## HfSn2S3Se3, nanosheet
HSE results
remark: doubtful
ionization energy: 6.58 eV

## Ca2AsH [P4/mmm], neutral As interstitial, 32-atom cell, from the pure elements
GGA-PBEsol results
defect formation energy: 1.43 eV

## ordered W0.5Mo0.5Si2 [Cmme], (1 1 0)-oriented surface, film thickness 7.9 Å
GGA-PBE results
work function: 4.80 eV

## TaTiSi2 [Cmmm], (0 1 0)-oriented surface, film thickness 11.1 Å
r2SCAN+SOC results
calculated band gap: 0.00 eV